crystal  case  theory  remark  solute binding energy relative to a substitutional site in bulk Ir, negative if bound [eV]
Ta at the Σ3 symmetric tilt boundary with (112) boundary plane and [1-10] tilt axis in fcc Ir  substituting for Ir 1.4 Å from the boundary plane, one solute atom per 0.72 nm²  r²SCAN  this method missed its lab check  0.22